Simulation summary

When a Mn-for-La substitution (MnLa) in hexagonal lanthanum oxide (#164) (charge +1, spin 3/2, about Cs symmetry, nucleus: La with 7 O at 2.36 to 2.70 Å, 3.95 Å from the atom with the most spin, mean of 2 alike) is calculated with r2SCAN on HSE06 geometries (remark: this charge is never the stable one), the net spin on the atom (in its Voronoi cell) is 0.001 electrons.